{"compound": "the reaction MoHCp(CO)3* → MoH(CO)3* + (Cp)* on Mo(110) precovered with 1.7 (Cp) per nm²", "system": "1.75 nm² cell", "method": "RPBE//rev-vdW-DF2", "remark": "only an estimate, as no saddle converged", "apparent activation barrier, referenced to the gas-phase reactant [eV]": 0.67}
{"compound": "the reaction HCOOH* → HCO* + OH* on Ir(111) precovered with 2.9 PF3 per nm²", "system": "1.03 nm² cell", "method": "r2SCAN+rVV10//rev-vdW-DF2", "remark": "the same calculation in rev-vdW-DF2 missed its lab check on clean surfaces' barriers; any barrier to entering the layer is left out", "apparent activation barrier, referenced to the gas-phase reactant [eV]": -0.60}
{"compound": "elementary step CH3CH2I* ⟶ CH2CH2I* + H* on a Ru(0001) surface precovered with 2,4-dimethylpentadienyl (C7H11) at 1.3 nm⁻²", "system": "1.59 nm² cell, dmpd: 2,4-dimethylpentadienyl", "method": "optB88-vdW//rev-vdW-DF2", "remark": "the same calculation in rev-vdW-DF2 missed its lab check on clean surfaces' barriers; any barrier to entering the layer is left out; the saddle is mainly another motion than the bond's breaking; a reactant or product has no intact minimum; further bonds break past the saddle", "apparent activation barrier, referenced to the gas-phase reactant [eV]": -1.10}